We ran HSE06+D3(BJ) on I4 P1 Sb3 Zn4 in Cm and found that its threshold energy for strong absorption (10 per micrometer) is 2.567 eV, its reflectance R at λ = 589 nm is 26.50 %, its n(589 nm) is 3.121, its extinction coefficient at 589 nm is 0.054, its n(193 nm) is 1.492 and its extinction coefficient at 193 nm is 2.103.
We ran HSE06 hybrid DFT on the (010) surface of Ag1 Cd1 Ga1 Te3 in Cm (4.4 Å film) and found that its electron affinity χ is 3.10 eV.
We ran PBEsol+DMFT on a slab model of the (100) surface of Ge1 Sb1 V1 (about 7 Å thick (on the ordered crystal's own axes), with Ta for the outermost V) and found that its calculated bandgap energy is 0.00 eV.
When Co1 In1 Ni1 Sb1 in Pmma is calculated with SevenNet-0 (machine-learned potential), the G_VRH is 32.44 GPa, the E_Hill is 89.06 GPa, the VRH Poisson's ratio is 0.373, the polycrystalline longitudinal sound velocity is 4.342 km/s, the polycrystalline transverse sound velocity is 1.955 km/s and the elastic Debye temperature θ_D is 253.7 K.
We ran r2SCAN meta-GGA on Cu1 Fe2 Sc1 Zr2 in I4mm (remark: doubtful: the average over energy may be far from the value at the Fermi level itself, and can even change the other way) and found that its mean density of states in a window of roughly ±0.4 eV centred on E_F is 0.600 states/eV per atom.
When wurtzite-stannite MgCu2SiS4 is calculated with HSE06 hybrid DFT, the calculated maximum gap around the Fermi energy is 3.121 eV and the calculated energy gap between occupied and unoccupied states is 3.121 eV. Experiment gives it a band gap of 3.2 eV (orthorhombic).
We ran mBEEF on Co1 Er1 Si2 in Cmcm and found that its mean density of states in a window of roughly ±0.2 eV centred on E_F is 0.893 states/eV per atom, its degree of spin polarisation around E_F is -48.33 % and its maximum spin magnetic moment on a single atom is 2.602 μB.
We ran r2SCAN meta-GGA on a neutral Nb vacancy in Ir2 Nb3 Ti3 in R32 (32-atom cell) and found that its mean density of states in a window of roughly ±0.4 eV centred on E_F is 0.869 states/eV per atom.
We ran PET-OMat-S (machine-learned potential) on Cd3 Hg2 S4 Te1 in Imm2 and found that its mean atomic volume is 28.3 Å^3/atom.
When Ba1 Ca1 S4 Sr2 in Cmmm is calculated with HSE06 hybrid DFT, the E_form is -2.28 eV atom⁻¹.
When Sb substituting for Se (site 3 of 3) in Cd5ZnS3Se3 in R3 (1 in 12) is calculated with HSE06 hybrid DFT, the calculated maximum gap around the Fermi energy is 0.583 eV, the total spin magnetic moment of the cell is 1 μB and the maximum spin magnetic moment on a single atom is 0.375 μB.
When the (001) surface of Au8 Hf2 Zn1 in Immm (12.7 Å film) is calculated with r2SCAN meta-GGA, the electron work function is 4.26 eV.